DFT results

HSE06 predicts that the (1 0 1) face of AlMg$_4$Sn (P4/mmm) (3.9 Å slab) has a calculated E$_g$ of 0.0 eV.